Simulation summary

Calculations on a C atom (bonded to 3 C and Al; one of 3 alike) of gaseous tris(tert-butyl)aluminium (Al(tBu)3) (isolated molecule) with r²SCAN+rVV10 yield a shortest bond length C-C of 1.53 Å, a longest bond length C-C of 1.54 Å and a bond length C-Al of 2.00 Å.
With r²SCAN+rVV10, we obtain for a C atom (in a molecule with no bond to the surface; bonded to 3 C) of intact adsorbed benzaldehyde on hydroxylated α-cristobalite SiO2(101) (single silanols, 4.9 OH/nm²) (coverage 0.61 per nm²) a shortest bond length C-C of 1.40 Å, a longest bond length C-C of 1.45 Å and a height above the adsorbate-free surface's top heavy atom of 1.9 Å.
With r²SCAN+rVV10, we obtain for a C atom (in C4F5; bonded to 2 C and F) of reacted hexafluorobutadiene (split into C4F5 (on Si) and F (on Si)) on Si(100)-(2×1) with one OH and one H coadsorbed on each dimer in a non-alternating arrangement along the row (coverage 0.85 per nm²) (remark: other products may be lower) a shortest bond length C-C of 1.33 Å, a longest bond length C-C of 1.45 Å, a bond length C-F of 1.36 Å and a height above the adsorbate-free surface's top heavy atom of 1.1 Å.
With r²SCAN+rVV10, we obtain for a C atom (bonded to 2 C, and to 2 Ru of the surface) of intact adsorbed 3-hexyne on Ru(0001) surface with a monolayer of hydrogen adsorbed at fcc hollow sites (coverage 0.99 per nm²) (remark: at best metastable, as a reacted form is lower; a bond of the surface opens) a shortest bond length C-C of 1.40 Å, a longest bond length C-C of 1.51 Å, a shortest bond length C-Ru (to the surface) of 2.07 Å, a longest bond length C-Ru (to the surface) of 2.22 Å and a height above the adsorbate-free surface's top heavy atom of 1.9 Å.
Calculations on a C atom (bonded to 2 C and N, and to Ir of the surface) of intact adsorbed aniline on O-covered Ir(111) (0.25 ML, fcc sites, 2×2) (coverage 0.98 per nm²) with r²SCAN+rVV10 (remark: a bond of the surface opens) yield a shortest bond length C-C of 1.41 Å, a longest bond length C-C of 1.47 Å, a bond length C-N of 1.44 Å, a bond length C-Ir (to the surface) of 2.24 Å and a height above the adsorbate-free surface's top heavy atom of 0.9 Å.
With r²SCAN+rVV10, we obtain for a C atom (in C8H10O2Ru; bonded to 3 C and Ru; one of 2 alike) of the adsorbed product of the step Ru(dmbd)(CO)3 → Ru(dmbd)(CO)2* + CO* (dmbd = 2,3-dimethylbutadiene) on adsorbate-free Pt(111) (coverage 0.94 per nm²) (remark: the program warned about the relaxation's electronic state; the product may have lower forms) a shortest bond length C-C of 1.42 Å, a longest bond length C-C of 1.50 Å, a bond length C-Ru of 2.18 Å and a height above the adsorbate-free surface's top heavy atom of 4.1 Å.
With r²SCAN+rVV10, we obtain for a C atom (in C10H9Ru; bonded to 2 C and Ru, and to 3 Co of the surface) of reacted RuCp2 (split into C10H9Ru (on Co) and H (on Co)) on adsorbate-free Co(0001) (coverage 1.19 per nm²) (remark: other products may be lower) a shortest bond length C-C of 1.46 Å, a longest bond length C-C of 1.47 Å, a bond length C-Ru of 2.23 Å, a shortest bond length C-Co (to the surface) of 2.00 Å, a longest bond length C-Co (to the surface) of 2.33 Å and a height above the adsorbate-free surface's top heavy atom of 1.7 Å.
Calculations on a C atom (in a molecule with no bond to the surface; bonded to 3 C and Ru; one of 2 alike) of intact adsorbed Ru(EtCp)2 on bare NiAl (110) substrate (coverage 1.08 per nm²) with r²SCAN+rVV10 yield a shortest bond length C-C of 1.43 Å, a longest bond length C-C of 1.50 Å, a bond length C-Ru of 2.19 Å and a height above the adsorbate-free surface's top heavy atom of 4.6 Å.
With r²SCAN+rVV10, we obtain for a C atom (in C4F5; bonded to 2 C) of reacted hexafluorobutadiene (split into C4F5 (on Hf and O) and F (on Hf)) on bare m-HfO2(-111) surface (coverage 0.76 per nm²) (remark: other products may be lower) a shortest bond length C-C of 1.28 Å, a longest bond length C-C of 1.30 Å and a height above the adsorbate-free surface's top heavy atom of 3.1 Å.
Calculations on a C atom (bonded to 2 C and N, and to Mo of the surface) of intact adsorbed aniline on adsorbate-free Mo(110) (coverage 0.89 per nm²) with r²SCAN+rVV10 yield a shortest bond length C-C of 1.43 Å, a longest bond length C-C of 1.45 Å, a bond length C-N of 1.44 Å, a bond length C-Mo (to the surface) of 2.52 Å and a height above the adsorbate-free surface's top heavy atom of 2.2 Å.
Calculations on a C atom (bonded to 2 C and O, and to Ti of the surface) of intact adsorbed hexafluoroacetylacetone (enol) on bare TiN(100) (coverage 0.86 per nm²) with r²SCAN+rVV10 (remark: at best metastable, as a reacted form is lower) yield a shortest bond length C-C of 1.46 Å, a longest bond length C-C of 1.50 Å, a bond length C-O of 1.47 Å, a bond length C-Ti (to the surface) of 2.33 Å and a height above the adsorbate-free surface's top heavy atom of 2.1 Å.
Calculations on a C atom (bonded to 3 C and Ru; one of 3 alike) of intact adsorbed (2,4-dimethylpentadienyl)(ethylcyclopentadienyl)ruthenium on adsorbate-free W(110) (coverage 0.88 per nm²) with r²SCAN+rVV10 (remark: partly dissociated, with a bond stretched by over 18%) yield a shortest bond length C-C of 1.43 Å, a longest bond length C-C of 1.51 Å, a bond length C-Ru of 2.25 Å and a height above the adsorbate-free surface's top heavy atom of 3.0 Å.